Simulation summary

Crystal & Symmetry & System & Functional & Result & experiment \\
\hline
B3 BeS & - & - & PBEsol & Poisson's ratio (Voigt–Reuss–Hill average) 0.222; polycrystalline longitudinal elastic wave velocity v$_{l}$ 8.769 km s⁻¹; transverse wave speed c$_{T}$ in a polycrystalline solid 5.240 km s⁻¹; Debye characteristic temperature from elastic data 713.4 K & - \\
sodium lead oxide (Na$_{2}$PbO$_{2}$) & No. 139 & - & SevenNet-l3i5 (machine-learned potential) & shear modulus (VRH average) 18.34 GPa; modulus of elasticity (Hill average) 45.82 GPa; elastic constant C$_{11}$ 60.02 GPa; elastic constant C$_{12}$ 7.46 GPa; elastic constant C$_{13}$ 11.19 GPa; elastic constant C$_{33}$ 103.8 GPa & - \\
YPS4 & I-4 & - & HSE06@PBE & calculated E$_{g}$ 2.50 eV & - \\
yttrium aluminum nitride (YAlN$_{2}$) & No. 156 & - & PBE & calculated direct band gap 2.442 eV & - \\
YSeH & No. 187 & uniaxially strained by +2.4% along [11$\bar{2}$0] & GW (G0W0@PBE) & calculated direct band gap 2.811 eV & - \\
rock-salt ZnO & Fm-3m & - & PBE0@PBE & calculated direct band gap 4.481 eV & ZnO (P63mc): band gap = 3.37 eV (300 K) \\
Nb-Ru-Ag-Al compound NbRuAgAl & No. 119 & - & PBEsol & N(E) within ~0.2 eV of E$_{F}$ 0.984 states/eV per atom; ⟨v$_{F}$⟩ 3.221 10⁵ m/s; elastic constant C$_{11}$ 213.9 GPa; elastic constant C$_{12}$ 217.0 GPa; elastic constant C$_{13}$ 150.4 GPa; elastic constant C$_{33}$ 219.0 GPa & - \\
magnesium zinc oxide (MgZn$_{2}$O$_{3}$) & No. 119 & uniaxially strained by +1.5% along [001] & rigid-ion Morse (force field) & V/N 11.8 Å³ per atom & - \\